Computed values

We ran PW6B95-D3(BJ)//ωB97X-D3(BJ) on the pre-reactive complex in the gas-phase reaction of Al(CH₃)₃ with SiH(OSiH₃)₃ to give AlH(CH₃)₂ and Si(CH₃)(OSiH₃)₃ (singlet; second reactant: a molecular model of a hydride; surface modeled: silica) (remark: not checked against measurements) and found that its H_rel (298 K, separated reactants as zero) is -60.8 kJ mol⁻¹. We ran rev-vdW-DF2 on the reaction NHN* → N2* + H* on N/Ti-terminated TiN(100) (remark: not checked against measurements) and found that its reaction energy with each species adsorbed separately is -0.43 eV. We ran r²SCAN+rVV10 on H₂Se(ads) on clean Ir(111) (coverage 0.98 per nm², intact) (remark: at best metastable, as a reacted form is lower in r2SCAN+rVV10) and found that its E_def,surf is 0.08 eV, its E(adsorbate in adsorbed geometry) − E(relaxed free adsorbate) is 0.01 eV, its adsorbate-slab interaction energy, excluding deformation energies is -1.36 eV, its nonlocal dispersion contribution to the adsorption energy is -0.28 eV, its ΔE_ZPE on adsorption is 0.07 eV and its highest harmonic vibrational frequency of the adsorbate is 2276 cm⁻¹. We ran B3LYP-D4/C-PCM on the aqueous cleavage of the Sb-O bond of Sb(OH)2-OSb(OH)2 (a cluster model of the native oxide of a III-V compound of Sb) by HCl (3 further explicit waters, etchant at 1 mol/L, its parts already together, associative path) (remark: this method missed its lab check) and found that its free-energy increase ΔG at 25 °C between the two states identified by ωB97M-V as setting the barrier is 27.7 kJ mol⁻¹. We ran rev-vdW-DF2//r²SCAN+rVV10 on the reaction H* + H* → H2(g) (recombinative desorption) at neighbouring atoms of two dimers in one row (Si-H and Si-H) on otherwise uncovered Si₀.₂₅Ge₀.₇₅(001)-2×1, commensurate with the silicon lattice at −3.0% strain (2.36 nm² cell) (remark: not checked against measurements; a state with two lone dangling bonds may have a lower, spin-polarized form; one random arrangement of the alloy) and found that its E_rxn to fully separated products is 1.46 eV, its reaction energy with products still adsorbed is 1.39 eV and its desorption energy E_des (gaseous product) is 0.07 eV. We ran LAK ΔSCF on r²SCAN geometries on an O atom (bonded to 1 W at 1.92 Å and 2 Zr at 2.09 Å; 1.7 Å into the orthorhombic Hf0.5Zr0.5O2 from the electrode's outer plane that the polarization points towards) in a stack of orthorhombic Hf₀.₅Zr₀.₅O₂ MIM structure (W(001) electrodes, O excess of 6.0 atoms/nm²) (remark: atoms' shifts narrowly missed their lab check; one small model of the interface; the stack has a lower, rebuilt form; the shift's zero is unsure by a few tenths of an eV) and found that its O 1s binding energy shift with respect to the average peak position in orthorhombic Hf₀.₅Zr₀.₅O₂ at 3–5.5 Å from the metal is -0.36 eV. When the reaction BH3(g) → BH2* + H* (dissociative adsorption; BH2 goes to the C atom and H to the Si atom) at an atom of a step's edge and a top atom bonded to it (bare C and bare Si) on 4H-polytype SiC, (0001) surface with bilayer steps, remaining dangling bonds terminated by H (2.62 nm² cell) is calculated with r²SCAN+rVV10 (remark: not checked against measurements; the adsorbed state is at another site), the energy of adsorption before reaction, with negative values for bound states is -1.18 eV. When the gas-phase ion-pair formation e⁻ + BMe(NMe2) → B(NMe2)⁺ + CH3⁻ + e⁻ is calculated with ωB97M-V//ωB97X-D3(BJ) (remark: not checked against measurements), the thermodynamic energy threshold E_thr at 0 K is 11.19 eV. When the band of the O-H stretch of hydrogen-bonded OH bonded to Si (one mode per cell) at the reacting site before the step Hf-O-H* + SiH3(NiPr2) → Hf-O-SiH3* + HNiPr2 (earlier: HfCl4 binds at O-H and loses Cl as HCl, then H2O replaces the grafted group's Cl with OH, releasing HCl (three times)) on Q³ α-cristobalite SiO₂(101) surface (4.9 SiOH nm⁻²) (1.6 nm² cell) is calculated with r²SCAN+rVV10 (remark: such values missed their lab check in r2SCAN+rVV10), the harmonic normal-mode frequency is 3357 cm⁻¹ and the harmonic frequency of the deuterated isotopologue (D replacing H) is 2453 cm⁻¹. We ran r²SCAN+rVV10 on anatase TiO₂ co-doped with 1 Ga and 1 Ta on Ti sites per 8 formula units (lowest arrangement found, stress-free, space group P-42m) (remark: not checked against measurements) and found that its fraction of O character at the top of the valence band is 0.97 and its relative contribution of Ti orbitals to the CB edge is 0.98. When an O atom (of a hydroxyl; neighbours Zn at 1.96 Å (which has 4 O), In at 2.17 Å (6 O); H at 0.983 Å; 0.98 Å from the defect) at interstitial H (charge +1; as a hydroxyl; nearest metals Zn at 2.3 Å, Ga at 2.4 Å, In at 2.5 Å, In at 2.8 Å and Zn at 3.0 Å) in a-InGaZnO₄ obtained at a quenching rate of 3 K ps⁻¹ is calculated with LAK with a full core hole on r²SCAN geometries (remark: such values missed their lab check; a learned potential made the glass; includes a lasting rearrangement of the glass), the O K-edge absorption onset shift relative to the same atom without the defect is 1.55 eV and the O K-edge XANES centroid shift (same atom, with defect minus without) is 0.58 eV. We ran a collision-limit estimate on ωB97M-V//PBE0-D3(BJ) on the gas-phase reaction YCl2(OEt) → YCl2 + OEt (remark: not checked against measurements) and found that its log10 of the upper limit to the high-pressure-limit rate constant (s⁻¹) at 200 °C is -35.3, its log10 of the upper limit to the high-pressure-limit rate constant (s⁻¹) at 300 °C is -25.8 and its log10 of the upper limit to the high-pressure-limit rate constant (s⁻¹) at 400 °C is -19.1. We ran HSE06-D3(BJ)//r²SCAN+rVV10 on the reaction NH3(g) → NH2* + H* (dissociative adsorption) at the two atoms of one dimer (bare Si and bare Si) on otherwise Cl-passivated Si(001)-(2 × 1) surface (2.36 nm² cell) (remark: r2SCAN+rVV10 missed its lab check on barriers) and found that its E_act (adsorbed reactants → TS) is 1.17 eV, its ΔE‡ relative to separated reactants is -0.83 eV and its activation energy of the backward reaction is 1.72 eV. When a zero-bias junction of FE Hf₀.₅Zr₀.₅O₂(001) (Pca2_1) with Ti-terminated TiN(111) on both sides (8 cation planes thick, ordered alloy, rock-salt TiN strained to fit the film, abrupt single-domain model, polarization counted from cubic fluorite, with 1/2 F added for each outermost cation at its top interface, polarized away from the top interface, at the interface that the polarization points toward) is calculated with r²SCAN+rVV10 (remark: not checked against measurements; the film reconstructed here), the interfacial O–Ti contact density (O in the film, Ti in the electrode) is 22.7 per nm², the smallest interatomic separation between film-side O and electrode-side Ti is 2.09 Å, the average O(film)–Ti(electrode) bond length is 2.19 Å, the interfacial Hf–Ti contact density (Hf in the film, Ti in the electrode) is 12.6 per nm², the smallest interatomic separation between film-side Hf and electrode-side Ti is 2.86 Å and the average Hf(film)–Ti(electrode) bond length is 3.26 Å. When an Al atom (in C2H6Al; bonded to 2 C, and to 2 O of the surface) of reacted AlMe2Cl (split into C2H6Al (on Al and O) and Cl (on Al)) on bare amorphous Al2O3 (coverage 0.90 per nm²) is calculated with HSE06 ΔSCF on r²SCAN+rVV10 geometries (remark: not checked against measurements; one small patch, and a learned potential made the glass; other products may be lower), the shift in Al 2p3/2 binding energy from that of Al bonded to 2 C and Cl in gas-phase dimethylaluminum chloride (DMAC) is -0.45 eV. When the gas-phase dissociation TaF5(thf) → TaF4(thf) + F (thf: tetrahydrofuran) is calculated with r²SCAN-D4//ωB97X-D3(BJ) (remark: not checked against measurements), the bond cleavage energy at 0 K is 6.46 eV. We ran HSE06 + one-dimensional multiphonon theory on C in an interstitial position in beta-trisilicon tetranitride (net spin 2 μB at charge 0 and 1 μB at charge -1) (remark: from an extrapolated curve; other routes probably dominate; near or past the s-wave limit, so it only shows fast capture; such values missed their lab check badly, and real capture can be far faster) and found that its direct multiphonon hole capture cross-section at room temperature, charge state -1 is 1.2e-15 cm², its direct multiphonon hole capture cross-section at 150 K, charge state -1 is 1.8e-15 cm², its direct multiphonon hole capture cross-section at 450 K, charge state -1 is 1.2e-15 cm², its C_p (300 K, direct multiphonon capture, defect charge q = -1 before capture) is 1.4e-08 cm³/s and its activation energy of the hole capture cross section near 300 K for charge state -1 is -0.01 eV. When an O atom (bonded to 2 In and 2 Zn; 2.77 Å from the defect) at an O vacancy holding one H (charge -1; as H on metal; the missing O was bonded to 2 In and 2 Zn; nearest metals Zn at 1.9 Å, In at 2.1 Å, In at 2.1 Å, Zn at 2.5 Å and In at 3.2 Å) in non-crystalline In–Ga–Zn oxide with [In]:[Ga]:[Zn] = 5:1:6 is calculated with HSE06 on r²SCAN geometries (remark: such values missed their lab check; a learned potential made the glass; it may ionize in a larger cell; metals trap two of the electrons, and in HSE06 such forms are almost never as stable as charge +1), the ¹⁷O NMR quadrupolar coupling parameter C_Q is 2.07 MHz. When an isolated neutral Co–Ba atom pair (lowest electronic state found, head-on collision, by centre-of-mass energy) is calculated with scalar-relativistic MP2 (remark: not checked against measurements; less sure, as one determinant describes the pair poorly), the distance of closest approach at 1 eV is 2.144 Å. When a defect pair of F substituting for O and a vacancy on the Si sublattice in sinoite (disilicon dinitride oxide) (charge -2, spin 1/2, about C1 symmetry, nucleus: N with 2 Si at 1.62 to 1.63 Å, 3.0 Å from the atom with the most spin) is calculated with PBEsol on HSE06 geometries, the ¹⁴N isotropic hyperfine coupling constant is 24.6 MHz, the b(¹⁴N) in A∥ = a + 2b is 5.82 MHz, the quadrupolar coupling constant C_Q for nitrogen-14 is -1.26 MHz and the Voronoi spin population of the atom is 0.132 electrons. We ran optB88-vdW//rev-vdW-DF2 on the reaction cyclo[CH(SiCl2)CHCHCHCH]* → (Cp)* + SiCl2* on Si-terminated TaSi2(10-12) (remark: not checked against measurements) and found that its reaction energy with each species adsorbed separately is 0.45 eV. When a surface Hf atom (bonded to 6 O, and to O of the adsorbate; 1.6 Å below the adsorbate-free surface's top heavy atom) beside intact adsorbed SiMe3(OMe) on hydroxyl-covered monoclinic HfO₂(-111) with OH densities of 2.3 nm⁻² (terminal) and 2.3 nm⁻² (bridging) (coverage 0.76 per nm²) is calculated with PBEsol ΔSCF on r²SCAN+rVV10 geometries (remark: its lab check passed, but had no case like this; at best metastable, as a reacted form is lower; less sure for a transition metal in a compound), the Hf 4f7/2 relative binding energy (substrate line set to zero) is 0.25 eV. We ran RPBE//r²SCAN+rVV10 on the reaction Sc* + 3 F* + HCl(g) → Sc vacancy + ScF2Cl(g) + HF(g) at a top Sc atom (originally bonded to 6 F) on ScF₃(100) surface at a six-coordinate site (1.62 nm² cell) (remark: r2SCAN+rVV10 missed its lab check on which materials etch; includes a rearrangement of the surface; the vacancy's form may be peculiar to r2SCAN+rVV10) and found that its total reaction energy per atom removed is 4.33 eV. When a defect pair of Sc substituting for Ga and a vacancy on the N sublattice in wurtzite gallium mononitride (P6₃mc) (net spin 0 μB at charge +1 and 1 μB at charge 0) is calculated with HISS (remark: such values missed their lab check), the vertical emission energy for recombination of a conduction band electron with the defect in charge state +1 is 0.24 eV, the vertical photoionisation energy for electron release from charge state 0 is 1.66 eV, the vertical emission energy for radiative capture of a hole by the defect in charge state 0 is 2.40 eV and the vertical photoionisation energy for hole release from charge state +1 is 3.81 eV.